Simulation summary

Task: estimate the DFT-r2SCAN result for O1 Ti3 [P312].
Answer: net spin moment 0.0 μ_B/atom